harmonic transition-state theory on r²SCAN+rVV10//rev-vdW-DF2 gives the reaction Si2* → 2 Si* on Al-terminated γ-TiAl(110) (remark: the same calculation in rev-vdW-DF2 missed its lab check on barriers; the saddle has no imaginary mode on a rigid slab; the slab's lower magnetic state isn't used) a log10 k_fwd (s⁻¹) at 200 °C of 7.0, a log10 k_fwd (s⁻¹) at 300 °C of 8.1, a log10 k_fwd (s⁻¹) at 400 °C of 8.8 and a log10 of the reverse rate constant in s⁻¹ at 300 °C, per site at unit coverages of 12.0.

transition-state theory on r²SCAN+rVV10 gives a single Ti adatom at a close-packed step of Mo(110) (remark: this method missed its lab check on barriers; the slab's magnetism may be an artefact; the prefactor is assumed, and may be tenfold off) a step-down rate per path via exchange with a step-edge atom at 25 °C of 0.00015 s⁻¹, a step-down rate per path via exchange with a step-edge atom at 100 °C of 0.29 s⁻¹, a step-down rate per path via exchange with a step-edge atom at 250 °C of 1600 s⁻¹ and a step-down rate per path via exchange with a step-edge atom at 400 °C of 190000 s⁻¹.